With SCAN+rVV10, we obtain for LuSbI6 (space group C2) a calculated electronic band gap of 2.65 eV.
Calculations on the (101) surface of BaSr4Ca (space group P4/mmm) (13.3 Å thick film) with DFT-LDA yield a calculated electronic band gap of 0.00 eV.
With HSE, we obtain for MnFe3Co2 (space group Cmmm) a calculated electronic band gap of 0.00 eV.
Calculations on a (110) film of NbRhAl2 (about 8 Å thick (on the ordered crystal's own axes)) with HISS yield a calculated electronic band gap of 0.00 eV.
Calculations on Ge2TeSe6 (space group C2/m) with r²SCAN+rVV10 yield a calculated electronic band gap of 0.00 eV.
With HSEsol+SOC, we obtain for the (100) surface of Cu2GeSSe2 (space group Cmc2_1) (17.3 Å thick film) a calculated electronic band gap of 1.28 eV.
With HSE03, we obtain for the (10-10) surface of FePt5 (space group P-62m) (4.1 Å thick film) a calculated electronic band gap of 0.00 eV.
With r²SCAN+rVV10, we obtain for a 2D form of BiSbSeTe2 (space group Cm) (2L) a calculated electronic band gap of 0.60 eV.